Computed values

Within r²SCAN, Sn₃Zn₂SeSTe₃ (Cm) is found to have an effective mass of electrons of 0.41 m_0.
CaLaNi (I4mm) was studied in MACE-MPA-0 (machine-learned potential), where its atomic volume equals 28.6 Å³/atom.
Lu2GaTe (R-3m) was studied in r²SCAN, where its ρab (phonon-limited, 300 K) equals 30.48 micro-ohm cm, its c-axis ρe-ph at 300 K equals 96.17 micro-ohm cm, its λe-ph equals 0.391 and its mean free path of electrons at 300 K equals 6.752 nm.
Within BEEF-vdW, Cd₂Zn₂Se₃Te (C2) is found to have an atomic volume of 28.6 Å³/atom.
MgAgCl₃ (P3̄1m) was studied in GGA-PBEsol, where its atomic volume equals 22.5 Å³/atom.
PdCu₄Sb (F4̄3m) (under +1.12% shear between [001] and [110]) was studied in HSE, where its lowest optical phonon frequency at Γ (imaginary shown as negative) equals 31.62 1/cm.
MgCdZn₂Se₄ (P4̄2m) was studied in HLE17, where its effective mass of electrons equals 0.18 m_0.
Within r²SCAN, Ti₅ZnAl₄ (P4/mmm) is found to have a ρab (phonon-limited, 300 K) of 20.64 micro-ohm cm, a c-axis ρe-ph at 300 K of 54.32 micro-ohm cm, a λe-ph of 0.438 and a mean free path of electrons at 300 K of 4.497 nm.